Computed values

At the r²SCAN on r²SCAN+rVV10 geometries level, a surface Mo atom (bonded to 10 Mo, and to 3 C of the adsorbate; 0.1 Å above the adsorbate-free surface's top heavy atom) beside intact adsorbed thiophene on adsorbate-free Mo(110) (θ = 0.89 nm⁻²) (remark: at best metastable, as a reacted form is lower) shows a ground-state Bader charge of Mo of 0.33 e and a Bader charge of Mo with the core hole (hole charge included) of -0.14 e.